DFT results

Calculations on O vacancy near the amorphous La2O3/amorphous SiO2 interface (distance to interface 2 = 4.6 Å, in a-SiO2, Si coordination number 2) with TASK (remark: one site in one model; the defect moves or rebonds away from this site; not converged with the cell's size; an unsure charge correction; the same calculation in HSE06 missed its lab check) yield a transition level above valence band of amorphous La2O3 (+2/0) of 2.75 eV.